crystal  space group  theory  remark  highest zone-center phonon [cm-1]
Zn$_2$PbSnSeTe$_3$  Pm, #6  SevenNet-l3i5 (machine-learned potential)  without LO-TO splitting  180
monoclinic Sr2ZnPbTe4  #10  DFT (PBEsol)  without LO-TO splitting  145
Sn$_2$CaS$_3$  P$\bar{3}$m1, #164  PET-MAD-S 1.6 (machine-learned potential)  without LO-TO splitting  268
Sn$_8$SSe$_3$Te$_4$  R$\bar{3}$m, #166  DFT (r2SCAN)  without LO-TO splitting  144